Calculated properties

formula  symmetry  system  functional  F-Si bond distance at the defect in the 64-site cell with one k-point [Å]
diamond cubic Si  Fd-3m  Se on Si's site next to interstitial F, charge 0, C1 but nearly Cs symmetry  RPBE at r²SCAN's lattice  1.644